Crystal	Symmetry	experiment	Theory	ΔHf [eV atom⁻¹]
SZO (SrZrO3)	Pnma	formation enthalpy = -1767.3 kJ/mol (298 K)	PBE0	-3.44
Y3AsSe2	C2/m	-	DFT-r2SCAN	-2.00